First-principles data

| formula | system | functional | remark | result |
|---|---|---|---|---|
| *H2O → *OH + *H on Ru(0001) predosed with oxygen to 7.9 atoms nm⁻² | in-plane cell area 1.02 nm² | optB88-vdW//rev-vdW-DF2 | the same calculation in rev-vdW-DF2 missed its lab check on clean surfaces' barriers | barrier height from the adsorbed reactant to the transition state 1.16 eV; Ea of the reverse step, with the products adsorbed apart as the reference 0.55 eV; TS energy vs. gas-phase reactant 0.39 eV; ΔΔE_TS (covered − clean, each vs. gas phase) 0.16 eV |
| reaction Mo(N(CH3)2)4* → Mo(N(CH3)2)3* + N(CH3)2* on Mo(110) precovered with 4.6 O per nm² | in-plane cell area 1.75 nm² | rev-vdW-DF2 | this method missed its lab check on clean surfaces' barriers; the barrier may be too high, as the path starts above the reactants' lowest state; the saddle has no imaginary mode on a rigid slab | barrier height from the adsorbed reactant to the transition state 0.36 eV; TS energy vs. gas-phase reactant -3.23 eV; ΔΔE_TS (covered − clean, each vs. gas phase) 0.73 eV |
| *CH3C → *CH2C + *H on t-MoSi2(112) (tetragonal phase, Si-terminated) | - | RPBE//rev-vdW-DF2 | - | barrier height from the adsorbed reactant to the transition state 1.36 eV |
| the reaction dmap* → CH3CHCH2N(CH3)CH3* + O* on Ni/Si-terminated NiSi(111) | dmap: 1-dimethylamino-2-propoxide | r2SCAN+rVV10//rev-vdW-DF2 | the same calculation in rev-vdW-DF2 missed its lab check; further bonds break past the saddle | barrier height from the adsorbed reactant to the transition state 1.11 eV |
| elementary step SiCl2I* → SiClI* + Cl* on the Si-terminated (210) surface of HfSi (cell with b < c < a) | - | rev-vdW-DF2 | this method missed its lab check | barrier height from the adsorbed reactant to the transition state 0.11 eV |
| Rh–CH2CHCH2 bond cleavage in adsorbed Rh(CH2CHCH2), giving Rh* + CH2CHCH2*, on Rh(111) | - | optB88-vdW//rev-vdW-DF2 | the same calculation in rev-vdW-DF2 missed its lab check | barrier height from the adsorbed reactant to the transition state 0.41 eV |
| CCH2CH2CCCH2CHC* fragmentation step giving CCH2CH2C* + CCH2CHC* on an Ir(211) slab | - | RPBE//rev-vdW-DF2 | - | barrier height from the adsorbed reactant to the transition state 1.69 eV |
| elementary step CH3CHC* → CH2CHC* + H* on β-Mo2N(001) (Mo/N termination) | - | RPBE//rev-vdW-DF2 | - | barrier height from the adsorbed reactant to the transition state 0.98 eV |